DFT results

At the DFT (r2SCAN) level, Ta3Mo2Cr [Cmmm] shows a n(Ta 5d) per atom summed over filled states of 3.9, a centre of gravity of the occupied Ta 5d states with respect to the Fermi energy of -2.18 eV, a n(Mo 4d) per atom summed over filled states of 5.4, a centre of gravity of the occupied Mo 4d states with respect to the Fermi energy of -2.09 eV, a n(Cr 3d) per atom summed over filled states of 5.1 and a centre of gravity of the occupied Cr 3d states with respect to the Fermi energy of -1.72 eV.

According to r²SCAN+rVV10, Ac5GaTe8 [I-4] has a n(Ga 4s) per atom summed over filled states of 1.9, a mean energy of the filled gallium 4s states measured from the valence band edge of -3.74 eV, a n(Ga 4p) per atom summed over filled states of 1.1, a n(Ac 6d) per atom summed over filled states of 1.9, a n(Ac 5f) per atom summed over filled states of 0.5 and a mean energy of the filled actinium 5f states measured from the valence band edge of -2.76 eV.

According to r²SCAN+U, K5Ce2(SO4)6·H2O [Cc] has a n(H 1s) per atom summed over filled states of 0.4, a centre of gravity of the occupied H 1s states with respect to the Fermi energy of -7.01 eV, a n(S 3p) per atom summed over filled states of 1.2, a centre of gravity of the occupied S 3p states with respect to the Fermi energy of -7.07 eV, a n(O 2p) per atom summed over filled states of 4.9 and a centre of gravity of the occupied O 2p states with respect to the Fermi energy of -3.77 eV.

At the DFT (r2SCAN) level, Y4Ga12Sn [Im-3m] shows a n(Y 4d) per atom summed over filled states of 2.2, a centre of gravity of the occupied Y 4d states with respect to the Fermi energy of -2.65 eV, a n(Ga 4s) per atom summed over filled states of 1.1, a centre of gravity of the occupied Ga 4s states with respect to the Fermi energy of -6.31 eV, a n(Ga 4p) per atom summed over filled states of 2.1 and a centre of gravity of the occupied Ga 4p states with respect to the Fermi energy of -3.66 eV.

According to DFT (r2SCAN), Eu6RuO12 [R-3] has a n(Eu 5d) per atom summed over filled states of 1.1, a centre of gravity of the occupied Eu 5d states with respect to the Fermi energy of -2.99 eV, a n(Eu 4f) per atom summed over filled states of 6.2, a centre of gravity of the occupied Eu 4f states with respect to the Fermi energy of -1.06 eV, a n(Ru 4d) per atom summed over filled states of 5.5 and a centre of gravity of the occupied Ru 4d states with respect to the Fermi energy of -4.31 eV.

At the r²SCAN+rVV10 level, C2H8B2F6LiNO [Cmcm] shows a n(N 2p) per atom summed over filled states of 3.9, a mean energy of the filled nitrogen 2p states measured from the valence band edge of -3.89 eV, a n(H 1s) per atom summed over filled states of 0.7, a mean energy of the filled hydrogen 1s states measured from the valence band edge of -4.15 eV, a n(F 2p) per atom summed over filled states of 5.6 and a mean energy of the filled fluorine 2p states measured from the valence band edge of -2.95 eV.

At the DFT (r2SCAN) level, Y4PdPS2 [P2/m] shows a n(S 3p) per atom summed over filled states of 4.7 and a centre of gravity of the occupied S 3p states with respect to the Fermi energy of -5.02 eV.

According to DFT (r2SCAN), Cr2Pt9Ga [P4/mmm] has a n(Cr 3d) per atom summed over filled states of 4.9, a centre of gravity of the occupied Cr 3d states with respect to the Fermi energy of -2.12 eV, a n(Pt 5d) per atom summed over filled states of 8.9, a centre of gravity of the occupied Pt 5d states with respect to the Fermi energy of -3.63 eV, a n(Ga 4s) per atom summed over filled states of 1.3 and a centre of gravity of the occupied Ga 4s states with respect to the Fermi energy of -7.07 eV.

According to DFT (r2SCAN), PdAg5Zn6 [Immm] has a n(Pd 4d) per atom summed over filled states of 9.6, a centre of gravity of the occupied Pd 4d states with respect to the Fermi energy of -3.27 eV, a n(Ag 4d) per atom summed over filled states of 9.9, a centre of gravity of the occupied Ag 4d states with respect to the Fermi energy of -5.39 eV, a n(Zn 3d) per atom summed over filled states of 10 and a centre of gravity of the occupied Zn 3d states with respect to the Fermi energy of -7.75 eV.

According to DFT (r2SCAN), HfNiPtCu [I-4m2] has a n(Cu 3d) per atom summed over filled states of 9.7 and a centre of gravity of the occupied Cu 3d states with respect to the Fermi energy of -3.25 eV.

At the DFT (r2SCAN) level, CaLaGa3OS6 [P21] shows a n(Ga 4p) per atom summed over filled states of 1.4, a mean energy of the filled gallium 4p states measured from the valence band edge of -4.67 eV, a n(O 2p) per atom summed over filled states of 4.9, a mean energy of the filled oxygen 2p states measured from the valence band edge of -3.22 eV, a n(S 3p) per atom summed over filled states of 4.7 and a mean energy of the filled sulfur 3p states measured from the valence band edge of -1.72 eV.

According to r²SCAN+rVV10, Ba2RhZn [R3m] has a n(Ba 5p) per atom summed over filled states of 6.0, a centre of gravity of the occupied Ba 5p states with respect to the Fermi energy of -14.15 eV, a n(Rh 4d) per atom summed over filled states of 9.0, a centre of gravity of the occupied Rh 4d states with respect to the Fermi energy of -1.93 eV, a n(Zn 3d) per atom summed over filled states of 10 and a centre of gravity of the occupied Zn 3d states with respect to the Fermi energy of -7.27 eV.

At the DFT (r2SCAN) level, HoAgSn [P63mc] shows a n(Ho 5d) per atom summed over filled states of 2.2, a centre of gravity of the occupied Ho 5d states with respect to the Fermi energy of -2.63 eV, a n(Ag 4d) per atom summed over filled states of 9.7, a centre of gravity of the occupied Ag 4d states with respect to the Fermi energy of -5.65 eV, a n(Sn 5s) per atom summed over filled states of 1.4 and a centre of gravity of the occupied Sn 5s states with respect to the Fermi energy of -8.05 eV.

At the DFT (r2SCAN) level, NaPbPdO4 [C2/c] shows a n(O 2p) per atom summed over filled states of 4.9 and a mean energy of the filled oxygen 2p states measured from the valence band edge of -3.48 eV.

At the r²SCAN+rVV10 level, Cs2Rb3AgCl6 [C2/m] shows a n(Cl 3p) per atom summed over filled states of 5.8 and a mean energy of the filled chlorine 3p states measured from the valence band edge of -1.59 eV.

According to r²SCAN+rVV10, FrCuThS3 [Cmcm] has a n(Cu 3d) per atom summed over filled states of 9.7, a mean energy of the filled copper 3d states measured from the valence band edge of -1.48 eV, a n(Th 6d) per atom summed over filled states of 2.3, a n(Th 5f) per atom summed over filled states of 0.7, a mean energy of the filled thorium 5f states measured from the valence band edge of -1.54 eV and a n(S 3p) per atom summed over filled states of 4.7.

According to r²SCAN+rVV10, C12H20N4O2 [P-1] has a n(C 2p) per atom summed over filled states of 2.8, a mean energy of the filled carbon 2p states measured from the valence band edge of -5.76 eV, a n(H 1s) per atom summed over filled states of 0.6, a mean energy of the filled hydrogen 1s states measured from the valence band edge of -5.86 eV, a n(O 2p) per atom summed over filled states of 4.5 and a mean energy of the filled oxygen 2p states measured from the valence band edge of -4.68 eV.

At the DFT (r2SCAN) level, Ti2NbAuN [P4/mmm] shows a n(N 2p) per atom summed over filled states of 4.1 and a centre of gravity of the occupied N 2p states with respect to the Fermi energy of -5.68 eV.

At the DFT (r2SCAN) level, Pd2Pt2P [Ccc2] shows a n(Pd 4d) per atom summed over filled states of 9.2, a centre of gravity of the occupied Pd 4d states with respect to the Fermi energy of -2.80 eV, a n(Pt 5d) per atom summed over filled states of 8.9, a centre of gravity of the occupied Pt 5d states with respect to the Fermi energy of -3.25 eV, a n(P 3p) per atom summed over filled states of 3.4 and a centre of gravity of the occupied P 3p states with respect to the Fermi energy of -5.84 eV.

According to DFT (r2SCAN), LaRh3Sb2 [C2/m] has a n(Sb 5s) per atom summed over filled states of 1.4, a centre of gravity of the occupied Sb 5s states with respect to the Fermi energy of -10.33 eV, a n(Sb 5p) per atom summed over filled states of 3.2 and a centre of gravity of the occupied Sb 5p states with respect to the Fermi energy of -3.99 eV.

According to DFT (r2SCAN), ZrRhIrIn [F-43m] has a n(Zr 4d) per atom summed over filled states of 2.9, a centre of gravity of the occupied Zr 4d states with respect to the Fermi energy of -3.41 eV, a n(Rh 4d) per atom summed over filled states of 8.4, a centre of gravity of the occupied Rh 4d states with respect to the Fermi energy of -2.92 eV, a n(Ir 5d) per atom summed over filled states of 8.0 and a centre of gravity of the occupied Ir 5d states with respect to the Fermi energy of -3.19 eV.

At the r²SCAN+rVV10 level, Ba4AgGaS6 [P21/c] shows a n(Ga 4p) per atom summed over filled states of 1.8, a n(S 3p) per atom summed over filled states of 5.2 and a mean energy of the filled sulfur 3p states measured from the valence band edge of -1.78 eV.

According to DFT (r2SCAN), Ag5Ga2Sn2 [P-1] has a n(Sn 5s) per atom summed over filled states of 1.7, a centre of gravity of the occupied Sn 5s states with respect to the Fermi energy of -6.90 eV, a n(Sn 5p) per atom summed over filled states of 2.7 and a centre of gravity of the occupied Sn 5p states with respect to the Fermi energy of -3.17 eV.

According to DFT (r2SCAN), La4Ga2Ge5 [P2/m] has a n(Ga 4p) per atom summed over filled states of 2.1, a centre of gravity of the occupied Ga 4p states with respect to the Fermi energy of -2.83 eV, a n(Ge 4s) per atom summed over filled states of 1.4, a centre of gravity of the occupied Ge 4s states with respect to the Fermi energy of -8.23 eV, a n(Ge 4p) per atom summed over filled states of 2.7 and a centre of gravity of the occupied Ge 4p states with respect to the Fermi energy of -2.45 eV.